r2SCAN+rVV10 run on borophosphosilicate glass with three B and two P to 14 Si (modelled as Si28B6P4O75), reaction P-O + HBr → P-Br + H-O of one molecule with one P-O bond, at one 1.56 Å bond picked as typical, with the attacked P bonded to 4 O, and the leaving O to 1 P and 1 Si at an angle of 143° to the bond (remark: this method missed its lab check on reaction energies; the glass is a bond-switching model; other bonds change too; includes a lasting rearrangement of the glass) finished: Gibbs free energy of reaction at 25 °C with each gas at 1 bar = 1.64 eV, Gibbs free energy of reaction at 400 °C with each gas at 1 bar = 2.22 eV, Gibbs free energy of reaction at 900 °C with each gas at 1 bar = 2.95 eV
r2SCAN+rVV10 run on amorphous SiO2 with one OH group to six Si (modelled as Si36O75H6), reaction Si-O + H2S → Si-SH + H-O of one molecule with one Si-O bond, at one 1.63 Å bond picked for a low transition state, with the attacked Si bonded to 4 O, and the leaving O to 2 Si at an angle of 136° to the bond (remark: this method missed its lab check on reaction energies; the glass is a bond-switching model) finished: Gibbs free energy of reaction at 25 °C with each gas at 1 bar = 1.00 eV, Gibbs free energy of reaction at 400 °C with each gas at 1 bar = 1.59 eV, Gibbs free energy of reaction at 900 °C with each gas at 1 bar = 2.31 eV
r2SCAN+rVV10 run on amorphous hydrogenated silicon-rich nitride (SiN:H) with 13 atomic percent hydrogen (simulation cell Si₅₂N₅₆H₁₆), reaction Si-N + HBr → Si-Br + H-N of one molecule with one Si-N bond, at one 1.73 Å bond picked as typical, with the attacked Si bonded to 1 H and 3 N, and the leaving N to 1 H and 2 Si at angles of 107° and 149° to the bond (remark: this method missed its lab check on reaction energies; the glass is a bond-switching model; the molecule falls apart with no barrier; the attacked bond doesn't fully break) finished: Gibbs free energy of reaction at 25 °C with each gas at 1 bar = 0.56 eV, Gibbs free energy of reaction at 400 °C with each gas at 1 bar = 1.17 eV, Gibbs free energy of reaction at 900 °C with each gas at 1 bar = 1.96 eV